Simulation summary

* LaBi2Sn3O6Br3 (Cm): MACE-MPA-0 (machine-learned potential) bulk modulus 42 GPa